*CH3C(C)C(C)CH2 → *CH2C(C)C(C)CH2 + *H over Ru(0001)
functional: harmonic transition-state theory on RPBE//rev-vdW-DF2
log10 of the forward rate constant in s⁻¹ (200 °C): 2.4
log10 of the forward rate constant in s⁻¹ (300 °C): 4.2
log10 of the forward rate constant in s⁻¹ (400 °C): 5.5
log10 of the backward rate constant in s⁻¹ (300 °C, per site at unit coverages): 5.8

*CH3NH2 → *CH2NH2 + *H over Mo(321)
functional: harmonic transition-state theory on optB88-vdW//rev-vdW-DF2
remark: the same calculation in rev-vdW-DF2 missed its lab check on barriers
log10 of the forward rate constant in s⁻¹ (200 °C): 5.9
log10 of the forward rate constant in s⁻¹ (300 °C): 7.0
log10 of the forward rate constant in s⁻¹ (400 °C): 7.7
log10 of the backward rate constant in s⁻¹ (300 °C, per site at unit coverages): 0.6
log10 of the reaction probability per collision from the gas (300 °C): 0.0